Task: estimate the DFT (r2SCAN) result for Pa3Ni2 in R-3, #148.
Answer: formation enthalpy -0.18 eV atom⁻¹

Task: estimate the DFT (r2SCAN) result for ScPd2Ge in Pnma.
Answer: formation enthalpy -0.85 eV atom⁻¹

Task: estimate the DFT (PBE) result for LiScS2 in I41/amd.
Answer: formation enthalpy -1.77 eV atom⁻¹

Task: estimate the DFT (r2SCAN) result for CsKCrI5 in P42mc.
Answer: formation enthalpy -1.14 eV atom⁻¹